Compound; System; Method; Maximum C-Ir-Cl angle [degrees]
gaseous IrCl(CO)3; name: tricarbonylchloroiridium; ωB97X-D3(BJ); 180